Calculated properties

Within PET-OMat-S (machine-learned potential), Ga₃InBa₂ (space group Cm) is found to have a Voigt–Reuss–Hill shear modulus of 23.87 GPa, an aggregate Young's modulus Y (VRH) of 57.69 GPa, an isotropic Poisson ratio (VRH) of 0.208, a longitudinal sound velocity vl (polycrystalline) of 3.339 km s⁻¹, a polycrystalline shear wave velocity of 2.026 km s⁻¹ and a Debye temperature derived from elastic moduli of 218.2 K.
Within MACE-MPA-0 (machine-learned potential), ScGaRb₂O₄ (space group P2/m) is found to have a Voigt–Reuss–Hill shear modulus of 49.99 GPa, an aggregate Young's modulus Y (VRH) of 127.4 GPa, an isotropic Poisson ratio (VRH) of 0.274, a longitudinal sound velocity vl (polycrystalline) of 5.660 km s⁻¹, a polycrystalline shear wave velocity of 3.159 km s⁻¹ and a Debye temperature derived from elastic moduli of 429.6 K.
Within PET-MAD-S 1.6 (machine-learned potential), RbNaBe2P2 (space group P4mm) is found to have a Voigt–Reuss–Hill shear modulus of 14.56 GPa, an aggregate Young's modulus Y (VRH) of 37.27 GPa, a C11 of 96.04 GPa, a C12 of 9.41 GPa, a C13 of 8.03 GPa and a C33 of 36.64 GPa.
Zr4N2AsSb (space group P-6m2) was studied in SevenNet-l3i5 (machine-learned potential) (remark: doubtful: it relaxed to a cell whose proportions differ from the given one's by over 8%), where its Voigt–Reuss–Hill shear modulus equals 49.04 GPa, its aggregate Young's modulus Y (VRH) equals 133.9 GPa, its C11 equals 223.1 GPa, its C12 equals 123.1 GPa, its C13 equals 144.3 GPa and its C33 equals 229.7 GPa.
Within GGA-PBEsol, K₆H₄IBr (space group C2/m) is found to have a Voigt–Reuss–Hill shear modulus of 8.22 GPa, an aggregate Young's modulus Y (VRH) of 20.36 GPa, an isotropic Poisson ratio (VRH) of 0.238, a longitudinal sound velocity vl (polycrystalline) of 3.286 km s⁻¹ and a polycrystalline shear wave velocity of 1.925 km s⁻¹.
Zn₂Hg₃Se₂Te₃ (space group Imm2) was studied in SevenNet-0 (machine-learned potential), where its Voigt–Reuss–Hill shear modulus equals 11.43 GPa, its aggregate Young's modulus Y (VRH) equals 31.35 GPa, its isotropic Poisson ratio (VRH) equals 0.371, its longitudinal sound velocity vl (polycrystalline) equals 2.862 km s⁻¹, its polycrystalline shear wave velocity equals 1.297 km s⁻¹ and its Debye temperature derived from elastic moduli equals 138.4 K.
SnHfGe₂O₈ (space group P2/m) was studied in PET-OMat-S (machine-learned potential), where its Voigt–Reuss–Hill shear modulus equals 97.92 GPa, its aggregate Young's modulus Y (VRH) equals 251.7 GPa, its isotropic Poisson ratio (VRH) equals 0.285, its longitudinal sound velocity vl (polycrystalline) equals 6.802 km s⁻¹, its polycrystalline shear wave velocity equals 3.729 km s⁻¹ and its Debye temperature derived from elastic moduli equals 553.0 K.
Within MACE-MPA-0 (machine-learned potential), MoPd6Zn (space group P4/mmm) is found to have a Voigt–Reuss–Hill shear modulus of 77.09 GPa, an aggregate Young's modulus Y (VRH) of 201.8 GPa, a C11 of 252.1 GPa, a C12 of 144.6 GPa, a C13 of 139.1 GPa and a C33 of 234.7 GPa.
SnIrBaO₆ (space group P312) was studied in MACE-MPA-0 (machine-learned potential) (remark: not the ground state), where its Voigt–Reuss–Hill shear modulus equals 26.69 GPa, its aggregate Young's modulus Y (VRH) equals 71.71 GPa, its C11 equals 146.9 GPa, its C12 equals 88.64 GPa, its C13 equals 44.20 GPa and its C33 equals 86.72 GPa.
SrCaNCl (space group P-6m2) was studied in GGA-PBEsol, where its Voigt–Reuss–Hill shear modulus equals 34.49 GPa, its aggregate Young's modulus Y (VRH) equals 86.35 GPa, its total energy with respect to the P63mc structure equals 0.28 meV/atom, its isotropic Poisson ratio (VRH) equals 0.252 and its longitudinal sound velocity vl (polycrystalline) equals 5.369 km s⁻¹.
YSr₂Ba (space group P4/mmm) was studied in MACE-MPA-0 (machine-learned potential), where its Voigt–Reuss–Hill shear modulus equals 6.84 GPa, its aggregate Young's modulus Y (VRH) equals 18.05 GPa, its C11 equals 27.25 GPa, its C12 equals 8.82 GPa, its C13 equals 15.65 GPa and its C33 equals 17.33 GPa.
Pb3Cd2S2Se3 (space group R3m) was studied in PET-OMat-S (machine-learned potential), where its Voigt–Reuss–Hill shear modulus equals 20.09 GPa, its aggregate Young's modulus Y (VRH) equals 53.70 GPa, its C11 equals 79.14 GPa, its C12 equals 43.04 GPa, its C13 equals 42.25 GPa and its C33 equals 78.55 GPa.
Within r²SCAN, Cd₂SeTe (space group P3m1) is found to have a Voigt–Reuss–Hill shear modulus of 14.13 GPa, an aggregate Young's modulus Y (VRH) of 38.28 GPa, a C11 of 63.86 GPa, a C12 of 36.42 GPa and a C13 of 30.23 GPa.
Ga6AlP3Sb4 (space group R3m) was studied in GGA-PBEsol, where its Voigt–Reuss–Hill shear modulus equals 34.92 GPa, its aggregate Young's modulus Y (VRH) equals 88.00 GPa, its C11 equals 110.2 GPa, its C12 equals 38.13 GPa, its C13 equals 31.29 GPa and its C33 equals 128.9 GPa.
Within MACE-MPA-0 (machine-learned potential), Al₃Ir₂Y (space group P6/mmm) is found to have a Voigt–Reuss–Hill shear modulus of 69.92 GPa, an aggregate Young's modulus Y (VRH) of 178.1 GPa, a C11 of 210.5 GPa, a C12 of 85.97 GPa, a C13 of 84.57 GPa and a C33 of 253.3 GPa.
NiWF6 (space group R-3) was studied in LDA, where its Voigt–Reuss–Hill shear modulus equals 30.29 GPa, its aggregate Young's modulus Y (VRH) equals 81.04 GPa, its C11 equals 114.9 GPa, its C12 equals 54.36 GPa, its C13 equals 71.94 GPa and its C33 equals 129.0 GPa.